Simulation summary

compound  space group  case  functional  remark  result
cubic yttrium sesquioxide  -  substitutional Pd on the Y site, 8a site, CN = 6 (O), d$_{avg}$ = 2.28 Å  hybrid DFT (HSE06)  less sure for a partly filled d or f shell; the host's gap may be too narrow  (1+/0) thermodynamic transition level above the valence band edge 2.20 eV; (1+/0) thermodynamic transition level below the conduction band edge 3.46 eV; (0/1-) thermodynamic transition level above the valence band edge 2.47 eV; (0/1-) thermodynamic transition level below the conduction band edge 3.19 eV; (1-/2-) thermodynamic transition level above the valence band edge 3.76 eV; (1-/2-) thermodynamic transition level below the conduction band edge 1.90 eV
cleavage of the Ge–O bond by aqueous F⁻ in the GeCl(OH)$_{2}$-OGeH$_{3}$ cluster model of GeO$_{2}$  -  with 3 extra explicit water molecules and 1 M etchant, via an associative route  r2SCAN-D4/SMD//B3LYP-D4  this method missed its lab check; the change with temperature is unreliable  log10 of the Eyring rate constant per bond (s⁻¹) at 80 °C and 1 M etchant 5.5
the aqueous oxidation of the Si-Si bond of SiHF2-SiH3 (a cluster model of silicon) by peracetic acid  -  3 further explicit waters, etchant at 1 mol/L, multistep oxidation  r2SCAN-D4/SMD//B3LYP-D4  this method missed its lab check; in ωB97M-V/SMD it lies below a neighboring minimum, so is no barrier from that side  relative Gibbs energy of TS1 (Si-O bond forming and H transfer, 25 °C, separated reactants taken as zero) 20.4 kJ mol⁻¹
β-Si3N4(0001) with 6.0 NH2 and 6.0 NH per nm²  -  reaction N-H* + SiH2Cl2 → N-SiH2Cl* + HCl (first ligand exchange), 1.50 nm² cell  HSE06-D3(BJ)//r2SCAN+rVV10  not checked against measurements  pre-reaction adsorption energy, negative when bound -0.72 eV; overall reaction energy, from separated reactants to separated products -0.06 eV; energy of the separated products relative to the separated reactants, at the best site found -0.16 eV; energy change from separated reactants to products still adsorbed on the surface -0.78 eV; product desorption energy 0.72 eV
B-O bond cleavage in B(OH)F-OSi(OH)$_{3}$ (a borosilicate glass cluster model) by HF with H$_{3}$O⁺ in aqueous solution  -  microsolvated by 3 additional H2O, c(preassociated etchant) = 1 mol/L, competing associative path, not the lowest path found  ωB97M-V/C-PCM//B3LYP-D4  this method missed its lab check; rough, as a constrained structure stands in for a saddle  free energy of activation ΔG$_{act}$ (25 °C, max. rise from reactants or any prior minimum) 49.0 kJ mol⁻¹
gas-phase reaction e + C$_{2}$HCl$_{3}$ → CHCl⁺ + CCl$_{2}$ + 2e  -  parent molecule: trichloroethylene  CCSD(T)//ωB97X-D3(BJ)  -  thermodynamic threshold (T = 0 K) 14.86 eV
pristine Ru(0001)  -  reaction Hf(MeCp)2Me(OMe) → C14H19HfO* + H* (by C-H scission; Hf(MeCp)2Me(OMe) = methoxo(methyl)bis(methylcyclopentadienyl)hafnium) at a full inhibitor layer of pyridine (bound by pyridine → pyridine*; 2.5 per nm²), less one molecule per cell,, simulation cell cross-section 1.57 nm²  optB88-vdW//r2SCAN+rVV10  not checked against measurements  reaction energy before product desorption, relative to the separated reactants -1.77 eV
hexagonal NiRhP  P$\bar{6}$2m  crystal structure from r2SCAN  r2SCAN + Boltzmann transport with a constant relaxation time  this method missed its lab check on Hall coefficients for a constant mean free path; the mean Hall coefficient's sign depends on the scattering that is assumed  low-field Hall coefficient R$_{0}$ for H ∥ a at T = 295 K 1.14 ×10⁻¹⁰ m³/C; low-field ordinary Hall coefficient R$_{H}$ at 295 K for B ∥ c -2.54 ×10⁻¹⁰ m³/C; orientation-averaged normal Hall coefficient at 295 K (low field, negative for n-type conduction) -0.083 ×10⁻¹⁰ m³/C
8-monolayer-thick WSe$_{2}$ film with AbA BcB CaC AbA BcB CaC AbA BcB stacking order  -  stacking listed bottom to top, anions in uppercase  HSE06 on r2SCAN+rVV10 geometries  not checked against measurements  atom-averaged electrostatic potential of layer 2 minus that of layer 1 (counting from the bottom) -36.9 mV; atom-averaged electrostatic potential of layer 3 minus that of layer 2 (counting from the bottom) -45.6 mV; atom-averaged electrostatic potential of layer 4 minus that of layer 3 (counting from the bottom) -46.2 mV; atom-averaged electrostatic potential of layer 5 minus that of layer 4 (counting from the bottom) -46.2 mV; atom-averaged electrostatic potential of layer 6 minus that of layer 5 (counting from the bottom) -46.3 mV; atom-averaged electrostatic potential of layer 7 minus that of layer 6 (counting from the bottom) -46.2 mV
iPrOH adsorbed on θ-TaN(0001), with a full layer of NH in the places of the next N  -  molecularly adsorbed at 1.12 per nm²  r2SCAN+rVV10  an idealized termination  shortest H-bond distance r(H···N), adsorbate O-H donor 2.37 angstrom; maximum adsorption-induced O–H bond length change 0.011 angstrom
initially bare Mo(110), then modified (added H: 4.8 per nm²)  -  recoil ejection of Mo from the surface, kick along the outward normal to the Mo atom, which has 10 Mo-Mo and 2 Mo-H bonds to the surface and lies 1.10 Å below the highest atom, 0.84 nm² cell at 0 K, one trajectory after a recoil of 8.122 eV  r2SCAN molecular dynamics  -  peak restoring force on Mo 2.85 eV/Å; displacement of Mo along the outward surface normal at the maximum restoring force 0.71 angstrom; off-normal flight angle at the point of Mo escape 4 °; parallel kinetic energy E$_{∥}$ of Mo on clearing the surface 0.00 eV; instantaneous kinetic energy of the substrate atoms as the Mo breaks clear 0.28 eV; maximum atomic displacement in the slab as the Mo atom clears the surface 0.32 angstrom
isolated Ru atom dissolved interstitially in an amorphous Si-rich SiN:H dielectric (H atomic fraction 13%)  -  E$_{F}$ = E$_{g}$/2 above the VBM  HSE06 on r2SCAN geometries  not checked against measurements; the glass is a bond-switching model  ground-state charge state 0.00 e